Calculated properties

* Cd2 Mg1 Se1 Te2 (space group #1): PBEsol electron band mass 0.10 m₀
* Cu2 S1 Se3 Si1 Zn1 (space group #8): PBEsol electron band mass 0.11 m₀